Simulation summary

formula; space group; case; functional; remark; result
Ta3ZnC2; P63/mmc, #194; substitutional nitrogen impurity at the carbon site (NC), 1 of 16 replaced; SevenNet-0 (machine-learned potential); -; substitution energy -0.74 eV
BaIr4Ge6; I-42m, #121; -; r2SCAN+rVV10+SOC; -; density of states within about 0.4 eV of the Fermi energy 0.230 states/eV per atom
Ga4As3Sb; I-42m, #121; neutral vacancy on the antimony sublattice (VSb), 40-atom supercell, referenced to the pure elements; optB88-vdW; doubtful: it includes the strain energy of another functional's geometry; ΔEf 2.34 eV
Cu2ZnSiSSe3(010) surface; Cm, #8; t_film = 15.4 Å; DFT (PBEsol); -; calculated VBM–CBM gap 1.05 eV
Hf3Zr3GaBi2; P-62m; (10-10) surface, 13.2 Å film; DFT (PBEsol); -; calculated VBM–CBM gap 0.00 eV
ScNi5; P6/mmm, #191; -; DFT-LDA; -; "density of states within about 0.4 eV of the Fermi energy 1.107 states/eV per atom; spin polarization near the Fermi level -22.59 %"
CdAs2; I4122, #98; substitutional tungsten impurity at the cadmium site (WCd), 1 of 8 replaced; DFT (r2SCAN); doubtful: the moment doesn't fit the electron count, so bands are partly filled on this k-mesh; "net magnetic moment of the simulation cell (spin only) 1.862 μB; largest atomic spin magnetic moment 1.179 μB"
Hg4ZnSe2Te3; Cm, #8; neutral vacancy on the mercury sublattice (VHg) (site 2 of 4), 30-atom simulation cell; hybrid DFT (HSE06); -; calculated highest occupied to lowest unoccupied eigenvalue gap 0.000 eV
γ-TiAl; P4/mmm, #123; substitutional arsenic impurity at the aluminum site (AsAl), 1 of 16 replaced; DFT (r2SCAN); -; "unit cell dimension a 2.810 angstrom; unit cell dimension c 4.051 angstrom; average distance from the dopant site to its 12 nearest neighbors 2.822 angstrom; relative change in volume per atom -0.421 %"
Rh2InSn(100) surface; I4/mmm, #139; t_film = 4.4 Å; SCAN+rVV10; -; density of states within about 0.2 eV of the Fermi energy 0.872 states/eV per atom
V4GeSiN2; P-6m2, #187; -; r2SCAN+D3(BJ); -; density of states within about 0.4 eV of the Fermi energy 0.728 states/eV per atom
HfTi4N5; I4/mmm; Ta substituting for Hf, 1 in 5; hybrid DFT (HSE06); -; density of states within about 0.4 eV of the Fermi energy 0.332 states/eV per atom